Simulation summary

crystal	symmetry	case	theory	V/N [Å³ per atom]
BeCdSn2SbAs3	Cm	(001) in-plane biaxial strain of -3.6%	DFT-PBEsol	25.2